With HSE06//r2SCAN+rVV10, we obtain for a single Si adatom on 4H-SiC(0001), with one H on each top Si atom (remark: the same calculation in r2SCAN+rVV10 missed its lab check on barriers; the adatom is metastable, as it's lower once it enters or rearranges the surface; it has partly or wholly broken a bond of the surface) a hopping diffusion barrier in the easiest direction of 1.258 eV.
With r2SCAN+rVV10, we obtain for a single Cr adatom on Cu(100) (remark: this method missed its lab check on barriers) a hopping diffusion barrier in the easiest direction of 0.370 eV.
Calculations on a single Co adatom on the Mo_0.75Zr_0.25 top layer of Mo(110) with RPBE (remark: not checked against measurements; functionals disagree on its spin; the added element's arrangement is assumed) yield a hopping diffusion barrier in the easiest direction of 1.043 eV.
With GGA-PBEsol, we obtain for a single In adatom on Rh(110) (remark: the same calculation in r2SCAN+rVV10 missed its lab check on barriers) a hopping diffusion barrier in the easiest direction of 0.358 eV, a hopping diffusion barrier in the second easiest direction of 1.083 eV and a barrier for exchange with a surface atom of 0.909 eV.
With RPBE, we obtain for a single Cr adatom on TiN(111), with a full layer of O in the places of the next N (remark: the same calculation in r2SCAN+rVV10 missed its lab check on barriers; an idealized termination) a hopping diffusion barrier in the easiest direction of 0.142 eV.
With GGA-PBEsol, we obtain for Mn/1T-HfSe₂ monolayer (single adatom) (remark: the same calculation in r2SCAN+rVV10 missed its lab check on barriers; a closer site of lower spin may have been missed) a hopping diffusion barrier in the easiest direction of 0.775 eV.
Calculations on a single B adatom on the Pd(111) surface with r2SCAN+rVV10 (remark: this method missed its lab check on barriers; the slab's magnetism may be an artefact) yield a hopping diffusion barrier in the easiest direction of 0.394 eV.
With GGA-PBEsol, we obtain for a single Zn adatom on monolayer 1T-PtS2 (remark: the same calculation in r2SCAN+rVV10 missed its lab check on barriers) a hopping diffusion barrier in the easiest direction of 0.182 eV.
Calculations on a single Fe adatom on Ni(100) with RPBE (remark: the same calculation in r2SCAN+rVV10 missed its lab check on barriers) yield a hopping diffusion barrier in the easiest direction of 0.701 eV and a barrier for exchange with a surface atom of 1.063 eV.
Calculations on a single Co adatom on the Ru_0.75Pt_0.25 top layer of Ru(0001) with GGA-PBEsol (remark: not checked against measurements; the added element's arrangement is assumed) yield a hopping diffusion barrier in the easiest direction of 0.634 eV.
Calculations on a single Fe adatom on Ta(100) with r2SCAN+rVV10 (remark: this method missed its lab check on barriers; functionals disagree on its spin) yield a hopping diffusion barrier in the easiest direction of 1.269 eV.
With HSE06//r2SCAN+rVV10, we obtain for Zn/InAs(110) (single adatom, bare surface) (remark: the same calculation in r2SCAN+rVV10 missed its lab check on barriers) a hopping diffusion barrier in the easiest direction of 0.473 eV and a hopping diffusion barrier in the second easiest direction of 0.572 eV.
Calculations on a single Al adatom on the Zr(0001) surface with r2SCAN+rVV10 (remark: this method missed its lab check on barriers; the slab's magnetism may be an artefact) yield a hopping diffusion barrier in the easiest direction of 0.157 eV.
With RPBE, we obtain for a single Cu adatom on the Zn(0001) surface (remark: the same calculation in r2SCAN+rVV10 missed its lab check on barriers) a hopping diffusion barrier in the easiest direction of 0.059 eV and a barrier for exchange with a surface atom of 0.323 eV.
Calculations on Nb/GaN(101̄0) (single adatom, bare surface) with HSE06//r2SCAN+rVV10 (remark: the same calculation in r2SCAN+rVV10 missed its lab check on barriers; the adatom is metastable, as it's lower once it enters or rearranges the surface; assumes that the spin changes freely along the path) yield a hopping diffusion barrier in the easiest direction of 1.092 eV and a hopping diffusion barrier in the second easiest direction of 3.044 eV.
Calculations on a single P adatom on clean NiSi(010) (Pnma setting with b as the shortest axis) with rev-vdW-DF2 (remark: the same calculation in r2SCAN+rVV10 missed its lab check on barriers; probably depends on the cell's size; the thin slab distorts; the surface is metastable, as it has a lower form) yield a hopping diffusion barrier in the easiest direction of 0.772 eV and a hopping diffusion barrier in the second easiest direction of 1.156 eV.
With r2SCAN+rVV10, we obtain for a single S adatom on the W(211) surface (remark: this method missed its lab check on barriers; the program warned about an electronic state; the slab's magnetism may be an artefact) a hopping diffusion barrier in the easiest direction of 0.300 eV and a hopping diffusion barrier in the second easiest direction of 0.460 eV.
Calculations on a single F adatom on bare RuO2(110) with r2SCAN+rVV10 (remark: this method missed its lab check on barriers; the slab's magnetism may be an artefact) yield a hopping diffusion barrier in the easiest direction of 1.203 eV and a hopping diffusion barrier in the second easiest direction of 2.965 eV.
Calculations on a single Bi adatom on Nb(110) with RPBE (remark: the same calculation in r2SCAN+rVV10 missed its lab check on barriers) yield a hopping diffusion barrier in the easiest direction of 0.285 eV.
Calculations on a single Mo adatom on Ir(111) with a quarter monolayer of C with RPBE (remark: not checked against measurements; the search for paths was incomplete; a lower route may have been missed; the added element's arrangement is assumed) yield a hopping diffusion barrier in the easiest direction of 1.738 eV.
With r2SCAN+rVV10, we obtain for Co/ZrN(100) (single adatom, bare surface) (remark: this method missed its lab check on barriers; the program warned about an electronic state) a hopping diffusion barrier in the easiest direction of 0.538 eV.